* LiNbO3-type ReLiO3, (11-20) slab, 5.1 Å thick: HSE12 ionization energy 4.34 eV
* ordered KTe0.5Se1.5 [P2_1/c, no. 14], (001) slab, 18.8 Å thick: HSE06 hybrid DFT ionization energy 5.81 eV